First-principles data

crystal  symmetry  method  mean linear thermal expansion coefficient at 300 K (full QHA, PBEsol) [10⁻⁶/K]  PBEsol percentage of the other modes' thermal expansion cancelled at 300 K by phonons that stiffen on expansion [%]
hexagonal LaPtCu  P63/mmc  DFT (PBEsol)  9.7  4
tetragonal Li4NF  I41/a  DFT (PBEsol)  17.2  14